First-principles data

optB88-vdW gives substitutional Cu on the Hg site in ordered Cd0.5Hg0.5S [R3m, rhombohedral] (sublattice concentration 1/7) a substitutional energy of 0.8 eV.
r²SCAN predicts that substitutional Al on the B site in Mg2B [P-3m1, trigonal] (sublattice concentration 1/18) has a substitutional energy of 2.7 eV.
PET-OMat-S (machine-learned potential) predicts that Fe substituting for Cu in RhCuSe4 [P2/m] (1 in 4) (remark: doubtful: this method may have relaxed the cell to another structure than the given one) has a substitutional energy of 0.3 eV.
GGA-PBEsol predicts that substitutional F on the N site in ε-Co3N (sublattice concentration 1/6) has a substitutional energy of 1.6 eV.
PET-OMat-S (machine-learned potential) gives Cd substituting for Cu in Cu [Fm-3m] (1 in 27) a substitutional energy of 0.5 eV.
BEEF-vdW gives substitutional Mg on the Mn site in MnFeRh4Al2 [P4/mmm, tetragonal] (sublattice concentration 1/4) (remark: doubtful: it includes the strain energy of another functional's geometry) a substitutional energy of -0.5 eV.
AM05 gives substitutional Pd on the Ag site in AuAgF6 [P312, trigonal] (sublattice concentration 1/6) (remark: doubtful: it includes the strain energy of another functional's geometry) a substitutional energy of 0.0 eV.
PET-OMAD-S (machine-learned potential) predicts that substitutional Ge on the As site (next to 2 Al and 2 In) in In2AlAs3 [C2221, orthorhombic] (sublattice concentration 1/12) has a substitutional energy of 1.2 eV.
r²SCAN predicts that substitutional Nb on the In site in zinc-blende InN (sublattice concentration 1/16) has a substitutional energy of -1.5 eV.
HSE predicts that substitutional Be on the Zn site in Ag2ZnSiO4 [Pc, monoclinic] (sublattice concentration 1/4) has a substitutional energy of -2.2 eV.
GGA-PBEsol gives substitutional Ag on the Al site in AlN [Fm-3m, cubic] (sublattice concentration 1/27) a substitutional energy of 7.9 eV.
MACE-MPA-0 (machine-learned potential) gives substitutional Ag on the Ni site (12-fold site) in Ca3Ni7B2 [C2/m, monoclinic] (sublattice concentration 1/21) a substitutional energy of 1.1 eV.
PET-OMat-S (machine-learned potential) predicts that Al substituting for Ti in C15 TiCo2 [Fd-3m] (1 in 8) has a substitutional energy of 0.1 eV.
r2SCAN+SOC predicts that substitutional Al on the Ge site in Ta2Ge [Pnma, orthorhombic] (sublattice concentration 1/8) (remark: doubtful: it includes the strain energy of another functional's geometry) has a substitutional energy of 0.4 eV.
GGA-PBEsol gives substitutional Cu on the Fe site (next to 6 Fe, 2 Ni and 4 Pt) in Fe3Pt2Ni3 [P4mm, tetragonal] (sublattice concentration 1/12) a substitutional energy of 0.2 eV.
DFT-LDA gives substitutional Si on the Ga site (site 6 of 6) in Ga3PAsSb [Pm, monoclinic] (sublattice concentration 1/12) (remark: doubtful: it includes the strain energy of another functional's geometry) a substitutional energy of 1.1 eV.
OFR2 gives substitutional In on the Sc site in ScTe [P63/mmc, hexagonal] (sublattice concentration 1/16) (remark: doubtful: it includes the strain energy of another functional's geometry) a substitutional energy of 2.1 eV.
r2SCAN+rVV10 predicts that substitutional Ni on the Ta site in anti-CdI2-type Ta2C (sublattice concentration 1/18) (remark: doubtful: it includes the strain energy of another functional's geometry) has a substitutional energy of 2.8 eV.
r²SCAN predicts that substitutional Sn on the As site (site 1 of 3) in Ba2AuCu3As4 [C222, orthorhombic] (sublattice concentration 1/12) has a substitutional energy of 0.5 eV.
r2SCAN+rVV10 gives substitutional Fe on the Zn site (site 2 of 6) in MgZn6Se5Te2 [R3m, rhombohedral] (sublattice concentration 1/18) (remark: doubtful: it includes the strain energy of another functional's geometry) a substitutional energy of 1.3 eV.
GGA-PBEsol predicts that substitutional Pb on the Ru site in Ca2Ru2O7 [I41/amd, tetragonal] (sublattice concentration 1/8) has a substitutional energy of 1.7 eV.
PET-OMat-S (machine-learned potential) gives substitutional Bi on the Se site in CoSe [R3m, rhombohedral] (sublattice concentration 1/15) a substitutional energy of 1.2 eV.
GGA-PBEsol predicts that substitutional Ca on the La site (8-fold site) in X1-La2SiO5 (sublattice concentration 1/8) has a substitutional energy of 3.9 eV.
HSE gives substitutional Hf on the Mo site in A15 Mo3Ge [Pm-3n, cubic] (sublattice concentration 1/24) a substitutional energy of -0.4 eV.
HSE gives Cl substituting for S (site 1 of 3) in La3NiInS7 [P63] (1 in 14) (remark: not the ground state; doubtful: it includes the strain energy of another functional's geometry) a substitutional energy of 0.4 eV.
r2SCAN+SOC predicts that substitutional Sn on the In site in Mg2Rh3In [P4/mmm, tetragonal] (sublattice concentration 1/4) has a substitutional energy of -0.4 eV.
MACE-MPA-0 (machine-learned potential) predicts that Zn substituting for Pt in Ti3Rh2Pt2 [C2/m] (1 in 8) has a substitutional energy of 1.0 eV.
GGA-PBEsol gives substitutional Pt on the Cu site in PdCu4Sb [F-43m, cubic] (sublattice concentration 1/16) a substitutional energy of -0.1 eV.
r2SCAN+D3(BJ) predicts that substitutional C on the As site (site 6 of 6) in GaAl3B2As6 [P3m1, trigonal] (sublattice concentration 1/18) has a substitutional energy of 1.3 eV.
r2SCAN+D3(BJ)-ATM predicts that S substituting for I (site 2 of 4) in RaI4 [P-1] (1 in 24) (remark: doubtful: it includes the strain energy of another functional's geometry) has a substitutional energy of 1.7 eV.
r2SCAN-L gives substitutional Pt on the Pd site in MnP-type PdSi [Pnma, orthorhombic] (sublattice concentration 1/16) (remark: doubtful: it includes the strain energy of another functional's geometry) a substitutional energy of -0.4 eV.
HSE gives Ru substituting for Rh in YRh4Ge2 [P42/mnm] (1 in 16) (remark: doubtful: it includes the strain energy of another functional's geometry) a substitutional energy of 0.6 eV.